At the HISS level, V_O with added H near the a-HfO2/a-SiO2 interface (5.5 Å into the amorphous SiO2 from interface 1) (remark: one site in one model; shallow levels aren't counted; the passivant doesn't stay bonded at the defect; its depth differs with its charge) shows a stable charge with the Fermi level at the VBM of amorphous HfO2 of 3 e and a stable charge with the Fermi level at the CBM of amorphous HfO2 of -1 e.